Simulation summary

hexagonal NiZr2P2 (space group #194) was studied in MACE-MPA-0 (machine-learned potential), where its volume equals 16.2 Å³ per atom.
Within PBEsol, the (11-20) surface of Sc4PtNi2Au (space group R-3m) (4.6 Å film) is found to have a work function of 3.39 eV.
Within TASK, a (10-10) slab of hexagonal MoNbSi (space group #189) (11.9 Å film) is found to have a density of states within about 0.2 eV of the Fermi level of 0.459 states/eV per atom.
Within HISS, a (010) slab of orthorhombic MoTa2N3 (space group #26) (8.9 Å film) is found to have a work function of 4.99 eV.
Ni2CuAl4 (space group R-3m) was studied in HISS, where its theoretical band gap equals 0.00 eV.
A (110) slab of tetragonal PbYb (space group #123) (5.0 Å film) was studied in r2SCAN, where its surface energy equals 0.62 J/m².
Within v2-sregTM, a (110) slab of tetragonal Ir2ZrCa (space group #123) (6.8 Å film) is found to have a density of states within about 0.2 eV of the Fermi level of 0.655 states/eV per atom.
monoclinic Hg3S2Se (space group #8) was studied in SOGGA11, where its theoretical widest gap near the Fermi level equals 0.254 eV and its theoretical gap between filled and empty levels equals 0.254 eV.
Within r2SCAN, Hf substituting for Mo in Mo3Te4 (space group R-3) (1 in 12) is found to have a substitution energy of -0.73 eV.
Within r2SCAN+rVV10, S substituting for O (SO) (next to 6 Mg) in tetragonal FeMnMg6O8 (space group #123) (1 in 16) is found to have a density of states within about 0.4 eV of the Fermi level of 0.054 states/eV per atom, a spin polarisation near the Fermi level of 100 %, a net spin moment of the cell of 2 μB and a largest spin moment on one atom of 4.329 μB.
cinnabar-type mercury(II) selenide was studied in HSE06+D3(BJ), where its theoretical widest gap near the Fermi level equals 1.536 eV and its theoretical gap between filled and empty levels equals 1.536 eV. In experiments on HgSe (F-43m), the band gap is 0.0 eV (zero-gap material).
monoclinic SnY4SbS2 (space group #10) was studied in LDA, where its density of states within about 0.4 eV of the Fermi level equals 0.410 states/eV per atom.
Within rigid-ion Morse (force field), a (11-20) slab of hexagonal SrBaO2 (space group #187) (7.3 Å film) is found to have a surface energy of 0.96 J/m².
The (100) surface of YCuAs2 (space group I4/mmm) (7.7 Å film) was studied in HSE06 (remark: doubtful: it includes the strain energy of another functional's geometry), where its surface energy equals 1.19 J/m².
Within HSE06, a (100) slab of tetragonal Mo2Ti2N3 (space group #139) (10.5 Å film) (remark: doubtful: it includes the strain energy of another functional's geometry) is found to have a surface energy of 1.86 J/m².
A (001) film of CeSbTe (about 9 Å thick) was studied in PBEsol+SOC, where its work function equals 4.46 eV.